Computed values

Calculations on HfZrTiSe5S in #8 with HSE06+D3(BJ) yield a computed bandgap energy of 0.47 eV.

Calculations on Ag2InBS4 in #82 with vdW-DF-cx yield a hole conductivity effective mass (directional harmonic mean) of 0.755 m0.

Calculations on NaHSe in #11 with PET-OMat-S (machine-learned potential) yield a K0 of 17 GPa.

Calculations on CaIrSn in P4/nmm (-1.5% biaxial strain in the (001) plane) with PBEsol yield a lowest zone-center optical phonon frequency (negative if imaginary) of 87.10 cm-1.

With r2SCAN, we obtain for CsSrInBr6 in P312 a volumetric mass density of 3.481 g/cm³, an average nearest-neighbor distance of 2.848 Å, a lattice parameter a of 7.517 Å, a c of 7.942 Å and a Br-site bond distance averaged over the first neighbor shell of 2.705 Å.

Calculations on WNbO4 in Imm2 with PBEsol yield a volumetric mass density of 5.711 g/cm³, an average nearest-neighbor distance of 1.904 Å, a lattice parameter a of 4.109 Å, a lattice parameter b of 6.745 Å, a c of 7.150 Å and a mean distance between the niobium site and the 5 closest atoms of 1.987 Å.

Calculations on Ta3Mn in Cmmm with r2SCAN yield a lowest zone-center optical phonon frequency (negative if imaginary) of 81.34 cm-1.

Calculations on Ba4Tl3InBi2As2 in #8 with PBEsol+D3(BJ) (remark: doubtful: it includes the strain energy of another functional's geometry) yield a mixing enthalpy with respect to Cm Ba4Tl3InAs4 and Cm Ba4Tl3InBi4 of 14.07 meV atom⁻¹.